formula, symmetry, case, functional, result
Mg7Mn, Fm-3m, on the lattice of Mg7Ti, r2SCAN+rVV10, DOS near EF (about ±0.2 eV) 0.561 states/eV per atom; spin polarization around the Fermi energy -26.59 %; largest on-site spin moment 4.198 μ_B
B1 lithium chloride, -, under 12 GPa pressure, PW91, direction-averaged hole mass mh (harmonic mean) 1.083 mₑ